Computed values

r2SCAN gives MgNb<sub>2</sub>Ir<sub>3</sub>Sb<sub>3</sub> (Cc, monoclinic) a ΔH<sub>f</sub> of -0.7 eV atom⁻¹.
r2SCAN gives In2Rh2O7 (Fd-3m) a ΔH<sub>f</sub> of -1.3 eV atom⁻¹.
r2SCAN gives Co2NiIr3 (Cmmm) a ΔH<sub>f</sub> of 0.1 eV atom⁻¹.
r2SCAN gives Rb<sub>3</sub>MgCd<sub>2</sub>F<sub>9</sub> (P-3m1, trigonal) a ΔH<sub>f</sub> of -3.0 eV atom⁻¹.
r2SCAN predicts that ZrIn<sub>3</sub> (Pm-3m, cubic) has a ΔH<sub>f</sub> of -0.3 eV atom⁻¹.
r2SCAN+U predicts that Mn<sub>3</sub>CrP<sub>6</sub>Te<sub>2</sub>O<sub>24</sub> (P1, triclinic) has a ΔH<sub>f</sub> of -2.2 eV atom⁻¹.
r2SCAN gives Ca<sub>6</sub>Pd<sub>2</sub>Al (Immm, orthorhombic) a ΔH<sub>f</sub> of -0.4 eV atom⁻¹.
r2SCAN+rVV10 predicts that C<sub>19</sub>H<sub>17</sub>N (P2<sub>1</sub>, monoclinic) has a ΔH<sub>f</sub> of 0.0 eV atom⁻¹.
r2SCAN predicts that VRh<sub>2</sub>Zn (Pmmm, orthorhombic) has a ΔH<sub>f</sub> of -0.5 eV atom⁻¹.
r2SCAN+rVV10 predicts that GdDySe2I2 (Pmm2) has a ΔH<sub>f</sub> of -1.9 eV atom⁻¹.
r2SCAN+rVV10 predicts that Cs<sub>2</sub>PbCd<sub>2</sub>Te<sub>4</sub> (C2/m, monoclinic) has a ΔH<sub>f</sub> of -0.8 eV atom⁻¹.
r2SCAN gives MnIr<sub>5</sub> (Amm2, orthorhombic) a ΔH<sub>f</sub> of -0.1 eV atom⁻¹.
r2SCAN+rVV10 predicts that C<sub>3</sub>H<sub>3</sub>O<sub>2</sub>Br (Cmc2<sub>1</sub>, orthorhombic) has a ΔH<sub>f</sub> of -0.4 eV atom⁻¹.
r2SCAN+rVV10 gives RbKSe<sub>3</sub> (Cmc2<sub>1</sub>, orthorhombic) a ΔH<sub>f</sub> of -1.0 eV atom⁻¹.
r2SCAN+rVV10 predicts that K<sub>5</sub>Sb<sub>2</sub>As<sub>2</sub> (C2/m, monoclinic) has a ΔH<sub>f</sub> of -0.6 eV atom⁻¹.
r2SCAN predicts that LaFeSi2 (Cmcm) has a ΔH<sub>f</sub> of -0.6 eV atom⁻¹.
r2SCAN gives NiAuZn (I4mm) a ΔH<sub>f</sub> of -0.1 eV atom⁻¹.
r2SCAN predicts that EuHg (Pm-3m, cubic) has a ΔH<sub>f</sub> of -0.6 eV atom⁻¹.
r2SCAN gives PbTiO3 (P21/c) a ΔH<sub>f</sub> of -2.4 eV atom⁻¹. Experimentally, PbTiO3 (macedonite, P4mm) has a formation enthalpy of -1198.7 kJ/mol (298.15 K).
r2SCAN predicts that KLiF<sub>2</sub> (P4/nmm, tetragonal) has a ΔH<sub>f</sub> of -3.0 eV atom⁻¹.
r2SCAN predicts that Ca<sub>2</sub>Mg<sub>2</sub>Pd<sub>15</sub> (R-3m, rhombohedral) has a ΔH<sub>f</sub> of -0.4 eV atom⁻¹.
r2SCAN+rVV10 gives Na2Li2TiSe4 (I-42m) a ΔH<sub>f</sub> of -1.3 eV atom⁻¹.
r2SCAN+U predicts that K2UO2(C2O4)(SO4)·3H2O (P-1) has a ΔH<sub>f</sub> of -1.8 eV atom⁻¹.
r2SCAN predicts that Li3PrSb2 (P-3m1) has a ΔH<sub>f</sub> of -1.0 eV atom⁻¹.